Simulation summary

1. 60 nm Ge:Ga ([Ga] = 4×10²⁰ cm⁻³) on Ge:P ([P] = 1×10¹⁷ cm⁻³) after a 800 °C/0.03 s anneal: VASP (r2SCAN) with the Fermi model electrically active impurity concentration at the surface 39.8 10¹⁹ cm⁻³